Calculated properties

Formula  Symmetry  System  Functional  Result
ε-InSe  P-6m2  +1% uniaxial strain along [11-20]  HSE06+D3  cell volume per atom 30.2 Å3/atom
ZnGaPS  R3m  -  DFT-LDA  calculated lowest direct bandgap 1.717 eV